Simulation summary

formula, case, method, remark, result
α-cristobalite SiO2(101) with 4.9 single silanols per nm², "etch step (*O)3SiH + HF(g) + H2O(g) → (*O)2SiHF + *OH + H2O(g) (HF breaking the Si-O back bond, with H2O as the proton's relay), 1.63 nm² cell", HSE06-D3(BJ)//r²SCAN+rVV10 with a CCSD(T) cluster correction, not checked against measurements; a better way to the gas may need less, E_des of the gaseous product 0.46 eV
"zinc-blende ZnS(110), with one H2S for each top Zn, a third of them split into SH and H", "etch step *Zn + *SH + HBr(g) → *Zn-Br + H2S(g) (HBr turning SH into H2S), 1.22 nm² cell", r²SCAN+rVV10, not checked against measurements; includes a rearrangement after desorption; the product is barely a minimum; the reference surface relaxed to a lower form, E_des(product) -0.44 eV
"NiAl(110), terrace coverage 1.1 F/nm²", "etch step *Al + *F → AlF(g) (the Al is an adatom, and takes F from the terrace), lateral cell area of 0.92 nm²", RPBE//r²SCAN+rVV10, not checked against measurements, E_des(product) 1.87 eV
Mo(110) whose terrace holds 3.6 Cl atoms per nm², "etch step *MoOCl3 + *Cl → MoOCl4(g) (the Mo is an adatom, and takes Cl from the terrace), lateral cell area of 1.12 nm²", RPBE//r²SCAN+rVV10, not checked against measurements, E_des of the product from its lowest-energy adsorbed state found 3.69 eV
"hydroxylated monoclinic ZrO2(-111), with 4.5 bridging OH per nm²", "reaction O-Zr(C5H5)(NMe2)2* + H2O → O-Zr(C5H5)(NMe2)(OH)* + HNMe2 (co-reactant's ligand exchange; following O-H* + ZrCp(NMe2)3 → O-Zr(C5H5)(NMe2)2* + HNMe2; the grafted Zr is bonded to two O of the surface), 1.33 nm² cell", r²SCAN+rVV10, not checked against measurements; includes a rearrangement after desorption, energy required to desorb the gaseous product -0.77 eV
clean tetragonal SrTiO₃(001) with TiO₂ as the outermost layer, "etch step *OH + *OH → *O + H2O(g) (H2O forming from OH and a neighbouring OH; once the site has reacted with 2 HBr), lateral cell area of 1.21 nm²", ωB97M-V//r²SCAN+rVV10, not checked against measurements; a better way to the gas may need less, E_des(product) 1.36 eV
hydrogen-terminated silicon (110) with one Si-H bond per top-layer atom, "etch step (*Si)(*SiH)2SiH + HBr(g) → (*Si)(*SiH)2SiBr + H2(g) (HBr replacing H), periodic slab with a lateral area of 1.25 nm²", rev-vdW-DF2//r²SCAN+rVV10, not checked against measurements; includes a rearrangement after desorption, E_des of the gaseous product -0.75 eV
Ru(0001) whose terrace holds 4.0 Cl atoms per nm², "etch step *RuCl + *Cl → RuCl2(g) (the Ru is an adatom, and takes Cl from the terrace), lateral cell area of 1.01 nm²", rev-vdW-DF2//r²SCAN+rVV10, not checked against measurements; the open-shell product is less sure; the product is barely a minimum, E_des(product) 4.62 eV
otherwise clean Si(001)-2×1 with one Ge atom at the nearest like top-layer site not bonded to the site, "reaction H* + H* → H2(g) (recombinative desorption) at neighbouring atoms of two dimers in one row (Si-H and Si-H), 2.36 nm² slab cell", r²SCAN+rVV10, not checked against measurements; a bare dimer is flat rather than buckled in some state; includes a rearrangement after desorption, energy required to desorb the gaseous product -0.17 eV
"hydroxylated hexagonal La2O3(0001), with 10.0 OH per nm²", "etch step *La + *OH + HBr(g) → *La-Br + H2O(g) (HBr turning OH into H2O), lateral cell area of 1.20 nm²", RPBE//r²SCAN+rVV10, "not checked against measurements; a better way to the gas may need less; the surface has many forms, and lower ones may exist; the surface is metastable, as it has a lower form", E_des(product) 0.03 eV
fluorinated hexagonal wurtzite (P6_3mc) ZnO(101̄0) with 11.9 F/nm², "ligand transfer F* + Si(CH3)3(NMe2) → NMe2* + SiF(CH3)3, which hands NMe2 to a top Zn atom (originally bonded to 4 F and 1 O), lateral cell area of 1.34 nm²", HSE06-D3(BJ)//r²SCAN+rVV10, "not checked against measurements; includes a rearrangement after desorption; its electronic state is in doubt; the path was followed in a higher electronic state; the surface is metastable, as it has a lower form", E_des(product) -0.78 eV
bare MgO(100), "etch step *OH + *OH → *O + H2O(g) (H2O forming from OH and a neighbouring OH; once the site has reacted with 2 HCl), 1.41 nm² cell", RPBE//r²SCAN+rVV10, not checked against measurements; includes a rearrangement after desorption, E_des of the gaseous product -0.41 eV